Formula, Space group, System, Method, Remark, "Lowest principal value of the elastic dipole difference, saddle point minus orientation-averaged ground state (positive = expansive) [eV]", "ΔP2 (ΔP1 ≤ ΔP2 ≤ ΔP3), principal values of the saddle-point elastic dipole minus the orientation-averaged ground-state dipole, positive = expansive [eV]", Largest eigenvalue of ΔPij = Pij(saddle) − ⟨Pij(ground state)⟩ averaged over orientations (positive for lattice expansion) [eV]
β-Si3N4, P63/m, "Mg migration by the interstitial mechanism, path: the lowest for long-range travel along one line, charge +2", DFT (PBEsol), not checked against measurements, -0.5, 0.4, 0.4